First-principles data

Formula	Symmetry	Functional	Lowest ω_opt(Γ) (< 0 if imaginary) [1/cm]
Hf2Co3Ge	P6_3/mmc	MACE-MPA-0 (machine-learned potential)	64.57
FeNiCu2	P4mm	PET-OMat-S (machine-learned potential)	132.3